Simulation summary

compound	space group	method	result
orthorhombic Ba5Ge2Te2	Cmce	HSE06	calculated band gap 0.79 eV
orthorhombic ZnCu3	Pmmn	r²SCAN	Im ε_inter at ħω = 3 eV 5.7; Im ε_inter at ħω = 5 eV 6.5
trigonal Cu8Sc3Y	P3m1	r²SCAN	formation energy -0.21 eV/atom
tetragonal GaRh2Sc	P4/mmm	r²SCAN	intensity reflection coefficient at 450 nm 53 %; intensity reflection coefficient at 550 nm 48 %; intensity reflection coefficient at 633 nm 51 %; intensity reflection coefficient at 650 nm 51 %